First-principles data

* triclinic ordered Ga₁.₇₅Al₀.₂₅O₃ (space group P1̄, no. 2): r2SCAN shifted to the HSE06 gap long-wavelength refractive index 1.84, ε_∞ 3.39, real part of the complex refractive index at 589 nm 1.87, birefringence in the long-wavelength limit 0.022, Δn(589 nm) 0.020, ν_d 46
* Chevrel-phase lanthanum molybdenum sulfide: r2SCAN meta-GGA bulk modulus B 89 GPa
* tetragonal NiIr₂ (space group I4/mmm, no. 139): r2SCAN meta-GGA Im ε_inter at ħω = 3 eV 17, Im ε_inter at ħω = 5 eV 5.8
* orthorhombic SrPtAuAl₅ (space group Imm2, no. 44): r2SCAN meta-GGA intensity reflection coefficient at 450 nm 60 %, intensity reflection coefficient at 550 nm 55 %, intensity reflection coefficient at 633 nm 52 %, intensity reflection coefficient at 650 nm 51 %
* monoclinic PrCoC₂ (space group Cc, no. 9): r2SCAN meta-GGA formation energy per atom -0.28 eV per atom
* orthorhombic Pb₂PdO₆ (space group Pnnm, no. 58): r2SCAN meta-GGA theoretical smallest same-k valence-to-conduction gap with SOC 0.88 eV
* rhombohedral Y₂RhAl₃ (space group R3̄m, no. 166): r2SCAN meta-GGA Im ε_inter at ħω = 0.5 eV 61, Im ε_inter at ħω = 0.75 eV 57, Im ε_inter at ħω = 1 eV 46, Im ε_inter at ħω = 1.25 eV 30, Im ε_inter at ħω = 1.5 eV 25, Im ε_inter at ħω = 2 eV 14
* hexagonal CaSn₂P₂ (space group P6₃/mmc, no. 194): r2SCAN+rVV10 NN Sn–P separation 2.67 angstrom, NN Ca–P separation 2.91 angstrom
* tetragonal AmBrF (space group P4/nmm, no. 129): r2SCAN shifted to the HSE06 gap theoretical absorption edge offset above E_g 0.25 eV, energy at which direct absorption first reaches 10 per micrometre 3.59 eV, linear absorption coefficient (direct transitions, 589 nm) 0.00 per μm, photovoltaic efficiency limit of a 0.5 μm film from direct optical transitions 8.0 %
* trigonal CsSrPrBr₆ (space group P3̄1c, no. 163): r2SCAN+rVV10 in-plane electron effective mass m*_ab 10 m₀, m_e*[001] 13 m₀
* orthorhombic NaAuBr₄·2H₂O (space group Pnma, no. 62): r2SCAN+rVV10 bulk modulus B 18 GPa
* Sr3O2I2 (space group C2/m): r2SCAN with spin–orbit coupling hole-band spin splitting 0.00 meV, linear-in-k valence-band spin-splitting parameter 0.00 eV Å, SOC-induced conduction-band spin splitting 0.00 meV, coefficient α of the linear-in-k spin splitting in the conduction band 0.00 eV Å